1. interstitial H in non-crystalline In-Zn oxide of metal ratio In:Zn = 5:1, 174-atom model no. 3: HSE06 (relaxed in HSE06) + transition-state theory with r2SCAN prefactors (remark: a learned potential made the glass; the activation energy is too high, to judge by measurements; corrected for the glass's own relaxation) log10 of the diffusion pre-exponential factor D_0 in cm²/s, charge state +1, 100 to 400 °C -1.5